First-principles data

| compound | symmetry | system | theory | remark | result |
|---|---|---|---|---|---|
| CuAl2 | I4/mcm | randomly placed Pd atoms on Cu sites, 11.9 per 100 lattice sites, or 36% of the Cu sites | PBEsol | - | density of states at the Fermi level 0.38 states/(eV atom) |
| α-cristobalite SiO2(101) with 4.9 NH2 per nm² | - | etch step (*O)2Si(OH)2 + H2O(g) → (*O)Si(OH)3 + *OH (H2O breaking the Si-O back bond; once the site has reacted with 1 H2O), 1.63 nm² cell | r²SCAN+rVV10 | the surface is metastable, as it has a lower form; charges from the smooth valence density | total Bader charge of the gas-derived atoms at the transition state -0.07 e; sum of the Bader charges of the atoms from the gas phase (products adsorbed) -0.12 e |